Computed values

WC run on InAl2N3 (space group #119) finished: calculated minimum direct energy gap = 1.650 eV
DFT-HSE06 run on Ruddlesden-Popper Ba2ZrO4 finished: calculated minimum direct energy gap = 4.807 eV
DFT-r2SCAN run on GeSi5 (space group #119), at 3 GPa finished: calculated minimum direct energy gap = 0.742 eV
DFT-HSE06 run on Ga3Al2P3Sb2 (space group Imm2) finished: calculated minimum direct energy gap = 1.047 eV
DFT-HSE06 run on Lu2S3 (space group #15) finished: calculated minimum direct energy gap = 2.708 eV
DFT-HSE06 run on ordered Cs0.25Rb0.25K0.5I (space group #10), at 1 GPa finished: calculated minimum direct energy gap = 5.006 eV
DFT-r2SCAN run on In5GaSb6 (space group #21) (remark: doubtful: the gap is so narrow that the bands may be crossed or inverted) finished: calculated minimum direct energy gap = 0.036 eV
SCAN0 run on H4NF-III, +1.5% shear strain between [110] and [001] finished: calculated minimum direct energy gap = 10.17 eV, strain energy = 0.109 meV per atom, σ_shear = 0.399 GPa